Computed values

Compound	Space group	System	Method	Shortest N-Ta interatomic distance [Å]	off-center displacement of N from the vacancy at the nearest ideal C site [Å]
Ta2AlC	P63/mmc	N migration by the interstitial mechanism, at the highest saddle for diffusion in three dimensions, N next to 6 Ta, host C displaced off the lattice sites	r²SCAN	2.11	0.13